Computed values

- Ag2ZnSiTe4 (space group I-42m): phonons at Γ and the response to a field (r2SCAN+rVV10) ε_static as supplied to AMSET 11.9, polar phonon effective energy ħω_eff 21 meV
- Cu2Ta4O11 (space group C2/c): phonons at Γ and the response to a field (r2SCAN) ε_static as supplied to AMSET 63.1, polar phonon effective energy ħω_eff 54 meV
- ZnGaPS (space group R3m): phonons at Γ and the response to a field (r2SCAN) ε_static as supplied to AMSET 10.1, polar phonon effective energy ħω_eff 43 meV
- MgCdSn2As4 (space group I-4): phonons at Γ and the response to a field (r2SCAN+rVV10) ε_static as supplied to AMSET 13.9, polar phonon effective energy ħω_eff 27 meV
- LaCoN3 (space group C2/m): phonons at Γ and the response to a field (r2SCAN) ε_static as supplied to AMSET 21.0, polar phonon effective energy ħω_eff 33 meV
- Hg2CdZnS4 (space group I-42m): phonons at Γ and the response to a field (r2SCAN+rVV10) ε_static as supplied to AMSET 14.9, polar phonon effective energy ħω_eff 21 meV
- Cu2GaAlTe4 (space group I-4), temperature: 900, bands: hse06, carriers: electrons, doping: 19: phonons at Γ and the response to a field (r2SCAN) ε_static as supplied to AMSET 11.8, polar phonon effective energy ħω_eff 28 meV
- Cu2ZnSiSe2S2 (space group C2): phonons at Γ and the response to a field (r2SCAN) ε_static as supplied to AMSET 9.8, polar phonon effective energy ħω_eff 31 meV
- Cu3Ga3Te4Se2 (space group C2): phonons at Γ and the response to a field (r2SCAN+rVV10) ε_static as supplied to AMSET 13.1, polar phonon effective energy ħω_eff 26 meV
- CuGa3P2Se2 (space group P-4m2), temperature: 600, bands: hse06, carriers: holes, doping: 19: phonons at Γ and the response to a field (r2SCAN) ε_static as supplied to AMSET 11.6, polar phonon effective energy ħω_eff 37 meV
- Ge3P4 (space group I-42m), temperature: 600, bands: hse06, carriers: electrons, doping: 19: phonons at Γ and the response to a field (r2SCAN) ε_static as supplied to AMSET 15.0, polar phonon effective energy ħω_eff 42 meV
- AlSiCN (space group Pmn21), temperature: 600, bands: hse06, carriers: holes, doping: 19: phonons at Γ and the response to a field (r2SCAN) ε_static as supplied to AMSET 9.5, polar phonon effective energy ħω_eff 114 meV
- BaIn2Te2S2 (space group Cccm): phonons at Γ and the response to a field (r2SCAN) ε_static as supplied to AMSET 11.0, polar phonon effective energy ħω_eff 19 meV
- Cd2ZnTe2Se (space group Cmc21): phonons at Γ and the response to a field (r2SCAN+rVV10) ε_static as supplied to AMSET 10.2, polar phonon effective energy ħω_eff 23 meV
- Ag2ZnSiSe3S (space group Cm): phonons at Γ and the response to a field (r2SCAN) ε_static as supplied to AMSET 9.7, polar phonon effective energy ħω_eff 26 meV
- stannite-type Cu2ZnGeS4: phonons at Γ and the response to a field (r2SCAN) ε_static as supplied to AMSET 10.4, polar phonon effective energy ħω_eff 36 meV
- Ba3In2Te2S4 (space group Imm2), temperature: 900, bands: hse06, carriers: holes, doping: 19: phonons at Γ and the response to a field (r2SCAN) ε_static as supplied to AMSET 12.3, polar phonon effective energy ħω_eff 20 meV
- MgCd2ZnO4 (space group Imma): phonons at Γ and the response to a field (r2SCAN) ε_static as supplied to AMSET 18.0, polar phonon effective energy ħω_eff 63 meV
- orthorhombic AgInS2, temperature: 600, bands: hse06, carriers: electrons, doping: 19: phonons at Γ and the response to a field (r2SCAN) ε_static as supplied to AMSET 9.4, polar phonon effective energy ħω_eff 33 meV
- Hg2Zn2TeS3 (space group C2): phonons at Γ and the response to a field (r2SCAN+rVV10) ε_static as supplied to AMSET 15.2, polar phonon effective energy ħω_eff 20 meV
- Ag2In2SiSe6 (space group Cc): phonons at Γ and the response to a field (r2SCAN+rVV10) ε_static as supplied to AMSET 11.1, polar phonon effective energy ħω_eff 17 meV
- K2SnO3 (space group Pnma): phonons at Γ and the response to a field (r2SCAN+rVV10) ε_static as supplied to AMSET 7.6, polar phonon effective energy ħω_eff 44 meV
- RuTeSe (space group P213): phonons at Γ and the response to a field (r2SCAN) ε_static as supplied to AMSET 21.9, polar phonon effective energy ħω_eff 32 meV
- Na2AgSb (space group Cmcm): phonons at Γ and the response to a field (r2SCAN) ε_static as supplied to AMSET 16.1, polar phonon effective energy ħω_eff 19 meV
- ZnBeTe2 (space group I-42d), temperature: 900, bands: hse06, carriers: electrons, doping: 19: phonons at Γ and the response to a field (r2SCAN+rVV10) ε_static as supplied to AMSET 9.4, polar phonon effective energy ħω_eff 31 meV
- Y3Au3Sb4 (space group I-43d): phonons at Γ and the response to a field (r2SCAN) ε_static as supplied to AMSET 30.8, polar phonon effective energy ħω_eff 14 meV
- SrNb8O14 (space group Pbam): phonons at Γ and the response to a field (r2SCAN) ε_static as supplied to AMSET 43.3, polar phonon effective energy ħω_eff 46 meV
- AlS (space group R3m): phonons at Γ and the response to a field (r2SCAN) ε_static as supplied to AMSET 6.8, polar phonon effective energy ħω_eff 55 meV
- Mg2HgS3 (space group Cmc21), temperature: 600, bands: hse06, carriers: electrons, doping: 19: phonons at Γ and the response to a field (r2SCAN+rVV10) ε_static as supplied to AMSET 9.0, polar phonon effective energy ħω_eff 30 meV
- AgInSnSe4 (space group I-4): phonons at Γ and the response to a field (r2SCAN+rVV10) ε_static as supplied to AMSET 10.9, polar phonon effective energy ħω_eff 21 meV
- Cu2ZnGeTeS3 (space group P1), temperature: 900, bands: hse06, carriers: electrons, doping: 19: phonons at Γ and the response to a field (r2SCAN+rVV10) ε_static as supplied to AMSET 12.0, polar phonon effective energy ħω_eff 35 meV
- 2H-AgGaO2: phonons at Γ and the response to a field (r2SCAN) ε_static as supplied to AMSET 10.6, polar phonon effective energy ħω_eff 64 meV